According to PET-OMAD-S (machine-learned potential), Na2SrCdSb2 (space group P-4m2, #115) (remark: without LO-TO splitting) has a highest Γ-point phonon frequency of 172 cm^-1.